Task: estimate the r²SCAN, from the Fermi surface result for the Sc-Co compound Sc$_6$Co$_5$ in Immm, no. 71.
Answer: average plasma frequency 2.37 eV

Task: estimate the r2SCAN meta-GGA result for the (010) surface of Pt5Ge2 in C2/c.
Answer: surface energy 1.35 J m⁻²

Task: estimate the r2SCAN meta-GGA result for the (11$\bar{2}$) surface of terbium palladium germanide (Tb$_2$Pd$_5$Ge$_2$) in C2/m, no. 12.
Answer: surface energy 1.23 J m⁻²

Task: estimate the an optimally tuned hybrid (PBE-based) result for calcium lead telluride (CaPbTe$_2$) in R$\bar{3}$m, no. 166.
Answer: tuned percentage of short-range HF exchange 29.8 % and Wannier spread Ω of the orbital used for tuning 4.24 Å²

Task: estimate the r2SCAN meta-GGA result for tantalum zinc nitride (Ta$_3$Zn$_3$N) in Fd$\bar{3}$m, no. 227.
Answer: shear modulus G 120 GPa and modulus of elasticity 301 GPa

Task: estimate the r2SCAN meta-GGA result for cadmium zinc titanium selenide (Cd$_4$Zn$_{11}$TiSe$_{16}$) in I$\bar{4}$2m, no. 121.
Answer: atomic volume 24.4 A^3/atom

Q: What does HSE06, as a correction to r²SCAN+rVV10 give for the (0001) surface of potassium zirconium iodide (K$_2$ZrI$_6$) in R$\bar{3}$, no. 148?
A: The ionization energy (HSE06) is 6.35 eV and the EA (HSE06, most stable surface) is 3.73 eV.

Task: estimate the r2SCAN meta-GGA result for Gd$_3$B$_2$N$_4$(110) surface in Immm, no. 71.
Answer: surface energy 1.31 J m⁻²

Task: estimate the r2SCAN meta-GGA result for HfFeAl in Amm2.
Answer: mean energy for a set of vacant lattice sites 2.20 eV

Q: What does r2SCAN meta-GGA give for NbTeSe in R3m, no. 160 (remark: the magnetic order is undecided)?
A: The largest atomic magnetic moment is 0.54 μ_B, the μ_0M_s is 0.13 T, the absolute spin polarisation at the Fermi level is 59 % and the magnetic energy difference ΔE = E$_{other}$ − E$_{FM}$ (lowest-energy other order) is 1 meV per magnetic atom.

Task: estimate the r2SCAN meta-GGA result for C14 HfAl$_2$.
Answer: atomic volume 17.1 A^3/atom

Q: What does r2SCAN meta-GGA give for the Co-Ir compound Co$_{13}$Ir$_2$ in P$\bar{1}$, no. 2?
A: The total magnetic moment per atom is 1.75 μB/atom.